DFT results

With PET-OMat-S (machine-learned potential), we obtain for trigonal MoN₃TiZr in P312, no. 149 (remark: without LO-TO splitting) a highest Γ-point phonon frequency of 554 1/cm.
Calculations on tetragonal CuGeP₂ in I4̄2d, no. 122 with PET-OMAD-S (machine-learned potential) (remark: without LO-TO splitting) yield a highest Γ-point phonon frequency of 360 1/cm.
With HSE, we obtain for monoclinic ordered Al₀.₂₅Ga₀.₇₅P₀.₇₅As₀.₂₅ in Pm, no. 6 a calculated band gap of 2.04 eV.
Calculations on trigonal Al₂Mg₂S₂Se₃ in P3̄m1, no. 164 with rVV10 (remark: without LO-TO splitting) yield a highest Γ-point phonon frequency of 545 1/cm.
Calculations on monoclinic ordered Cs₀.₅Rb₀.₅BiS₂ in C2, no. 5 with HSE (remark: without LO-TO splitting) yield a highest Γ-point phonon frequency of 316 1/cm.
Calculations on H4SnP2F2 in C2/m (-2% biaxial strain in the (001) plane) with LDA yield a calculated band gap of 1.05 eV.
With HSE, we obtain for tetragonal Al₄Ti₅Y in P4/mmm, no. 123 a near-Fermi-level density of states (DOS, window half-width ≈ 0.2 eV) of 0.620 states/eV per atom.
Calculations on trigonal La₃Sb₂Te in P3̄m1, no. 164 with r²SCAN yield an electron-phonon resistivity at 300 K of 25.8 μΩ cm.